{"formula": "amorphous oxide of In and Ga in the atomic ratio 1:2", "case": "Ga atom (bonded to 4 O; to 5 O without the defect; 1.85 Å from the defect) at an O vacancy (charge 0; the missing O was bonded to 1 In and 2 Ga; nearest metals Ga at 1.6 Å, Ga at 1.8 Å, In at 2.2 Å, Ga at 3.2 Å and Ga at 3.5 Å)", "xc": "HSE06 on r²SCAN geometries", "remark": "such values missed their lab check; a learned potential made the glass", "C_Q(⁷¹Ga) [MHz]": 26.4}